Calculated properties

MACE-MPA-0 (machine-learned potential) run on Hf3V3C5N (space group P4/mmm, tetragonal) finished: volume = 10.9 Å³/atom
SevenNet-0 (machine-learned potential) run on PdCuZn2 (space group Fm-3m) finished: volume = 13.8 Å³/atom
PBE0 run on Ca2Ag2SeTeF2 (space group P4mm, tetragonal) finished: computed band gap = 2.36 eV
r2SCAN+D3(BJ) run on gamma-InSe (space group R3m, rhombohedral), uniaxial strain ∥ [11-20]: -0.8% finished: volume = 29.5 Å³/atom
PBEsol+D3(BJ) run on AgIn (space group P-1, triclinic) (remark: doubtful: it relaxed to a cell whose proportions differ from the given one's by over 8%) finished: volume = 19.3 Å³/atom
PET-OMat-S (machine-learned potential) run on LaFe2Al (space group R-3m, rhombohedral) finished: energy of formation = -0.15 eV/atom
LDA run on TiTaNb2N4 (space group P4mm) (remark: doubtful: it includes the strain energy of another functional's geometry) finished: energy of formation = -1.83 eV/atom
PBEsol run on Ta2Ga (space group P63/mmc, hexagonal) finished: density of states within about 0.2 eV of the Fermi level = 0.723 states/eV per atom, shear modulus (Hill average) = 53.67 GPa, Young's modulus (Hill average) = 147.4 GPa, elastic constant C11 = 274.3 GPa, elastic constant C12 = 203.4 GPa, elastic constant C13 = 98.11 GPa